Computed values

| crystal | system | theory | remark | result |
|---|---|---|---|---|
| interstitial H in non-crystalline In-Al oxide of metal ratio In:Al = 2:1 | average over sites | DD-PBE0 | a learned potential made the glass; not checked against measurements; in r2SCAN it would probably ionise first at some sites | lowest single-hop barrier (charge -1, H moves among the metals) 0.85 eV |
| interstitial F in non-crystalline In-Ga oxide of metal ratio In:Ga = 1:1 | average over sites | HISS | a learned potential made the glass; not checked against measurements; a lower hop is often missed; one hop doesn't show how mobile it is | lowest single-hop barrier (charge -1, F moves to another place) 1.06 eV |
| oxygen vacancy in amorphous indium–titanium oxide (In:Ti atomic ratio 5:1) | average over sites | DD-PBE0 | a learned potential made the glass; not checked against measurements | lowest single-hop barrier (charge +2, the vacancy moves) 0.54 eV |
| H₂_i molecule in a-In-Ga-Zn-O at an In:Ga:Zn atomic ratio of 3:2:1 | mean across sites adjacent to voids | HSE06 (relaxed in HSE06) | a learned potential made the glass; not checked against measurements | lowest single-hop barrier (charge 0, H2 moves to another place) 0.91 eV |
| F at an interstitial site in amorphous In-Ga-Zn oxide (In:Ga:Zn = 4:2:3 at. ratio) | average over sites | HISS | a learned potential made the glass; not checked against measurements; a lower hop is often missed; one hop doesn't show how mobile it is | lowest single-hop barrier (charge -1, F moves to another place) 1.47 eV |
| interstitial Cl in non-crystalline In-Ga oxide of metal ratio In:Ga = 1:5 | average over sites | HISS | a learned potential made the glass; not checked against measurements; a lower hop is often missed; one hop doesn't show how mobile it is | lowest single-hop barrier (charge -1, Cl moves to another place) 1.36 eV |
| an O vacancy in amorphous In-Ga-Sn oxide (In:Ga:Sn = 1:1:1) | mean over sites | HISS | a learned potential made the glass; not checked against measurements | lowest single-hop barrier (charge +2, the vacancy moves) 0.84 eV |
| substitutional H on an O site in amorphous indium tungsten oxide (In/W = 5/1) | average over sites | DD-PBE0 | a learned potential made the glass; not checked against measurements; in r2SCAN it would probably ionise first at some sites | lowest single-hop barrier (charge +1, from H on metal to a hydroxyl) 1.17 eV; lowest single-hop barrier (charge +1, H moves among the metals) 1.26 eV |